Task: estimate the r²SCAN result for Si19As6H6F4 in P3.
Answer: G 29 GPa and Young's modulus (Y) 70 GPa

Experiment gives ZrO2 (P42/nmc) a Young's modulus of 214 GPa (tetragonal, ceramic, unirradiated, near-surface layer, nanoindentation). Experiment gives ZrO2 (monoclinic, P21/c) a shear modulus of 96.5 GPa.
Task: estimate the r²SCAN result for ZrO2 in P42/nmc.
Answer: G 71 GPa and Young's modulus (Y) 188 GPa

Task: estimate the r²SCAN result for AlB₈Mg₂Zr in P2/m.
Answer: G 130 GPa and Young's modulus (Y) 312 GPa

Task: estimate the r²SCAN result for BaLa₂O₅Zn in I4/mcm.
Answer: G 59 GPa and Young's modulus (Y) 152 GPa

Q: What does r²SCAN give for Hf₃LuPt₄Sn₄ in P4̄3m?
A: The G is 58 GPa and the Young's modulus (Y) is 154 GPa.

Q: What does r2SCAN+U give for Ba₂HgMn₂O₉Sr₂ in P321?
A: The G is 49 GPa and the Young's modulus (Y) is 126 GPa.

Q: What does r2SCAN+rVV10 give for Hg4Sn23 in I-43m?
A: The G is 23 GPa and the Young's modulus (Y) is 58 GPa.

Q: What does r2SCAN+U give for CmVO₄ in I4₁/amd?
A: The G is 45 GPa and the Young's modulus (Y) is 120 GPa.

Task: estimate the GGA-PBEsol result for B₃BeCo in Pmn2₁.
Answer: G 149 GPa and Young's modulus (Y) 368 GPa

Task: estimate the r²SCAN result for ordered Cu₂Se₂.₅S₀.₅ in Pmmn.
Answer: G 15 GPa and Young's modulus (Y) 42 GPa

Q: What does r2SCAN+rVV10 give for PbHgSe2 in P3m1?
A: The G is 11 GPa and the Young's modulus (Y) is 32 GPa.

Q: What does r2SCAN+rVV10 give for CdSe₂ in Pnnm?
A: The G is 17 GPa and the Young's modulus (Y) is 47 GPa.